With rev-vdW-DF2, we obtain for the Al/Ni-terminated NiAl(110) surface covered by a layer of N atoms (10.0 at./nm² of N) (remark: this method missed its lab check on pure metals; the layer reconstructs the surface, and other reconstructions may be lower; metastable, as a structure with a displaced host atom lies over 1 eV lower) an integral adsorption energy per N atom relative to gaseous NH3 − 3/2 H2, negative if exothermic of 0.85 eV.